Q: What does r2SCAN ΔSCF on r2SCAN+rVV10 geometries give for a surface Al atom (bonded to 5 O; 1.5 Å below the adsorbate-free surface's top heavy atom) beside reacted BCl3 (split into BCl2 (on Al and O) and Cl (on Al)) on bare (0001) surface of α-Al2O3 (surface coverage 0.73 nm⁻²) (remark: its lab check passed, but had no case like this; its calibration, in a metal, may not carry over; other products may be lower)?
A: The Al 2p3/2 core-electron binding energy (CEBE) from the adsorbate-free substrate's vacuum level on a scale anchored to one measured line is 78.98 eV.